Simulation summary

According to r²SCAN, Sn3GeSi2N8 (Pm) (at 6 GPa) (remark: doubtful: the cell may not be fully relaxed) has a lattice constant a of 7.955 Å, a lattice constant c of 8.253 Å, a density of 5.488 g/cm³, a shortest distance from Si to its first shell of neighbours of 1.702 Å and a change in volume of -4.291 %.

At the WC level, Zr3TiN4 (I4/mmm) shows a density of states within about 0.4 eV of the Fermi level of 0.397 states/eV per atom.